Calculations on the band of the Ga-F stretch of F bonded to Ga (3 modes per cell) on GaN(0001), with three F for every four top Ga atoms (1.0 nm² cell) with rev-vdW-DF2 (remark: the slab has an unscreened polarization field) yield an intensity-weighted harmonic frequency ΣI_iω_i/ΣI_i of 627 1/cm.
With LAK, we obtain for HfCuGa (P63/mmc) (r2SCAN structure) (remark: the lattice has imaginary phonons at 295 K in one or more functionals) a ballistic conductance per unit area across the (0001) plane of 0.721 ×10¹⁵ S/m², a ballistic conductance per unit area across the (10-10) plane of 0.653 ×10¹⁵ S/m², a ballistic conductance per unit area across the (11-20) plane of 0.673 ×10¹⁵ S/m² and a ballistic conductance per unit area across the (10-11) plane of 0.716 ×10¹⁵ S/m².
With PBEsol on r2SCAN+rVV10 geometries, we obtain for a shorted metal-ferroelectric-metal structure of Pca2_1 HfO₂(001) with Ti-terminated TiN(111) as top and bottom electrodes (8 cation planes thick, rock-salt TiN strained to fit the film, abrupt single-domain model, polarization counted from cubic fluorite) (remark: not checked against measurements) an internal electric field along the film normal (positive along the polarization) of 0.0 MV/cm.
With HSE06 (relaxed in HSE06), we obtain for interstitial H in amorphous Ga-Zn-O with an Ga/Zn atomic ratio of 1/5 (mean over sites) (remark: a learned potential made the glass; not checked against measurements; leaves out levels buried in the valence band, so may be too shallow; some of its traps are shallow in r2SCAN, and may ionise in a larger cell) a filled Kohn-Sham defect level relative to the conduction band minimum (charge -1, as a hydroxyl beside two trapped electrons) of -1.06 eV.
With ωB97M-V//r2SCAN+rVV10, we obtain for the reaction [C2H3O2]* + Ru(dmpd)2 → dmpd* + [C2H3O2]Ru(dmpd) (Ru(dmpd)2 = bis(2,4-dimethylpentadienyl)ruthenium) at a full inhibitor layer of acetic acid (bound by AcOH + OH* → C2H3O2* + H2O; 3.4 per nm²) on OH-terminated amorphous SiO₂ (4.1 OH nm⁻²) (1.45 nm² cell) (remark: not checked against measurements; one patch of a glass that a learned potential made; the by-product is still bonded; the slab has a lower form) a reaction energy ΔE_r from isolated reactants to the intermediate before by-product release of 0.05 eV.
Calculations on the reaction MoF6 → MoF5* + F* at a full inhibitor layer of acetic acid (bound by AcOH → C2H3O2* + ½ H2; 5.6 per nm²) on bare TiN(100) surface (1.78 nm² cell) with rev-vdW-DF2//r2SCAN+rVV10 (remark: not checked against measurements; from a constrained structure, not a true saddle; the inhibitors move aside, over an unknown barrier; the top may be a constrained point on the way into the layer) yield a ΔE_TS (vs. separated reactants) of 0.23 eV and a shift of the transition-state energy by the inhibitor, inhibited less uninhibited surface, each at its best site of 3.85 eV.
With PBEsol ΔSCF on r2SCAN+rVV10 geometries, we obtain for a Cl atom (bonded to B; accepting an H bond from O) of intact adsorbed BCl3 on hydroxylated (-111) surface of monoclinic HfO₂ with 2.3 terminal and 2.3 bridging OH groups per nm² (coverage 0.76 per nm²) (remark: its lab check passed, but had no case like this; a bond of the surface opens) a binding energy E_b of the chlorine 2p3/2 level with respect to the vacuum level of the surface without adsorbates (calibrated to one measured line) of 204.33 eV.
Calculations on an ordered monolayer of the aminosilane C14H16F17NSi (O-H* + R-SiMe2(NMe2) → O-SiMe2R* + HNMe2, R = 1H,1H,2H,2H-perfluorodecyl) on β-Si₃N₄(0001) substrate with 6.0 OH sites/nm² and 6.0 NH sites/nm² (2 molecules per nm², 1 per cell) with rev-vdW-DF2 (remark: this kind of calculation missed its lab check; such tilts were far too large) yield a θ_tilt of the chains (vs surface normal) of 56 deg.
Calculations on the initial uptake of bis(2,4-dimethylpentadienyl)ruthenium after the inhibitor (dimethylamino)trimethylsilane (100 Pa; a layer with a one-molecule gap in each cell wherever it stays) on clean Ru(0001) vs. amorphous SiO₂ with 4.1 OH/nm² (precursor at 10 Pa) with transition-state theory on rev-vdW-DF2//r2SCAN+rVV10 (no better than guessing on published processes) (remark: this method missed its lab check on sticking probabilities; first steps on ideal surfaces, not a film's selectivity; one patch of a glass that a learned potential made; the slab has a lower form; this approach missed its lab check on selectivity; uptake on Ru(0001) may be too high; uptake on SiO2 may be too high) yield a log10 of the relative uptake rate on Ru(0001) versus SiO₂ at 150 °C of 15.0 and a log10 of the relative uptake rate on Ru(0001) versus SiO₂ at 250 °C of 13.1.
Calculations on a free-standing Hf₀.₅Zr₀.₅O₂ slab (parent phase: antipolar orthorhombic Pbca, orientation: (100), cation layers: 6) (indexed on a 10.0 × 5.2 × 5.1 Å cell, Hf and Zr in alternate planes, with 2 × (O replaced by NH) on each face per 27 Å² cell) with r2SCAN+rVV10 (remark: not checked against measurements) yield a surface stress along the 5.06 Å cell edge (tensile positive) of -5.59 N/m, a surface stress τ transverse to the 5.06 Å unit-cell edge (τ > 0 tensile) of -1.15 N/m and a shear surface stress along the 5.06 Å cell edge (absolute value) of 0.00 N/m.
With r2SCAN+rVV10//rev-vdW-DF2, we obtain for the reaction Ir(cod)(Cp)* + O* → Ir(cyclo[CCHCHCHCH])(cod)* + OH* on Ir(211) (cod: 1,5-cyclooctadiene) (remark: the same calculation in rev-vdW-DF2 missed its lab check) an E_act vs. separately adsorbed reactants of 1.47 eV.
With rev-vdW-DF2, we obtain for a V atom substituting for Mo in a free-standing 2H-MoS₂ monolayer at +4% biaxial strain (remark: depends on the cell's size; such values missed their lab check) a donor level (0/+1) above E_v of -0.25 eV, a donor level (0/+1) below E_c of 1.16 eV and a vacuum-aligned ε(+1/0) of -6.19 eV.